{"formula": "α-cristobalite SiO2(101) with a surface NH2 density of 4.9 nm⁻²", "case": "etch step (*O)3Si(NH2) + H2O(g) → (*O)2Si(NH2)(OH) + *OH (H2O breaking the Si-O back bond), supercell cross-section 1.63 nm²", "xc": "r2SCAN+rVV10", "remark": "the surface is metastable, as it has a lower form", "product Si-O bond length (new bond) [Å]": 1.65, "product O-H bond length (new bond) [Å]": 0.98}